Mg2YCu2Ge2 in R-3m, Sn substituting for Ge, 1 in 8 by r2SCAN meta-GGA => lattice parameter a 4.250 Å, cell parameter along the c axis 24.38 Å, mean distance between the dopant and its 3 nearest neighbours 2.550 Å, atomic volume change ΔΩ/Ω_0 1.997 %
Al₄NiCo₂Ru in P4/mmm, substitutional palladium on the ruthenium site (Pd_{Ru}), 1 in 4 by r2SCAN meta-GGA => lattice parameter a 5.754 Å, cell parameter along the c axis 2.896 Å, mean distance between the dopant and its 8 nearest neighbours 2.559 Å, atomic volume change ΔΩ/Ω_0 0.094 %
RuLi₂Na₂O₄ in C2/m, substitutional nickel on the lithium site (Ni_{Li}), 1 in 6 by r2SCAN meta-GGA (remark: not the ground state) => lattice parameter a 10.62 Å, unit-cell parameter b 3.184 Å, cell parameter along the c axis 7.514 Å, mean distance between the dopant and its 4 nearest neighbours 1.956 Å, atomic volume change ΔΩ/Ω_0 1.231 %
K2GeSe3 in P-1 by HSE06 hybrid DFT => lattice parameter a 6.913 Å, unit-cell parameter b 7.543 Å, cell parameter along the c axis 8.729 Å
W₂NbS₃Se₃ in P3m1 by r2SCAN+D3(BJ) => lattice parameter a 3.285 Å, cell parameter along the c axis 18.88 Å
LaYAgCu, (110) film, about 8 Å thick by DFT (PBEsol) => lattice parameter a 5.007 Å, unit-cell parameter b 7.338 Å, mean nearest-neighbor separation 2.924 Å, vertical distance between the top and bottom atoms 5.134 Å
CuTeSe in P2₁3 by r2SCAN meta-GGA => lattice parameter a 6.397 Å
SnPt₂MgSr in I4̄m2 by r2SCAN meta-GGA => lattice parameter a 4.361 Å, cell parameter along the c axis 11.68 Å